harmonic transition-state theory on rev-vdW-DF2 gives the elementary step CH₃CH₂C(O)CHCHCHCH* + * → CH₃CH₂C(O)CHCHCHC* + H* on Ru(0001) (remark: this method missed its lab check on barriers) a log10 of the forward rate constant in s⁻¹ at 200 °C of 9.9, a log10 of the forward rate constant in s⁻¹ at 300 °C of 10.4, a log10 of the forward rate constant in s⁻¹ at 400 °C of 10.8 and a log10 of the reverse rate constant in s⁻¹ at 300 °C, per site at unit coverages of 6.8.
harmonic transition-state theory on optB88-vdW//rev-vdW-DF2 predicts that the elementary step Mo(OH)* + * → MoO* + H* on Mo(111) (remark: the same calculation in rev-vdW-DF2 missed its lab check on barriers) has a log10 of the forward rate constant in s⁻¹ at 200 °C of 3.4, a log10 of the forward rate constant in s⁻¹ at 300 °C of 5.1, a log10 of the forward rate constant in s⁻¹ at 400 °C of 6.3 and a log10 of the reverse rate constant in s⁻¹ at 300 °C, per site at unit coverages of -0.2.
harmonic transition-state theory on RPBE//rev-vdW-DF2 gives the reaction IrF6* → IrF5* + F* on Ir(111) precovered with 3.9 NH per nm² (1.03 nm² cell) (remark: the layer has a lower arrangement that the search missed; the barrier may be far too high, as the path may not begin at the reactant's lowest pose; the search may have missed a lower arrangement of the layer; may be too fast, as any rise to the separated fragments isn't counted) a log10 of the forward rate constant in s⁻¹ at 200 °C of 4.5, a log10 of the forward rate constant in s⁻¹ at 300 °C of 5.8, a log10 of the forward rate constant in s⁻¹ at 400 °C of 6.8 and a log10 of the probability of reaction per impinging gas molecule at 300 °C, provided the layer does not block it of 0.0.
harmonic transition-state theory on r2SCAN+rVV10//rev-vdW-DF2 predicts that the formation of Hhfac* and CH₃CH₂O* from hfac* and CH₃CH₂OH* on Rh(111) (Hhfac: hexafluoroacetylacetone (enol), hfac: hexafluoroacetylacetonate) (remark: the same calculation in rev-vdW-DF2 missed its lab check on barriers; a lower minimum lies just before the saddle; the slab's lower magnetic state isn't used) has a log10 k_fwd (s⁻¹ per site, unit coverages) at 200 °C of 11.0, a log10 k_fwd (s⁻¹ per site, unit coverages) at 300 °C of 11.0 and a log10 k_fwd (s⁻¹ per site, unit coverages) at 400 °C of 11.0.